DFT results

With r2SCAN, we obtain for a Ti_Si-Mg_Si pair in 4H-SiC [No. 186] (4H polytype, charge -2, C1 symmetry, atom: the defect's Mg, with 4 C as neighbours) an on-site force constant (stiffest axis, with all other atoms held) of 14.9 eV/Å², an on-site force constant (middle axis, with all other atoms held) of 14.3 eV/Å² and an on-site force constant (softest axis, with all other atoms held) of 13.2 eV/Å².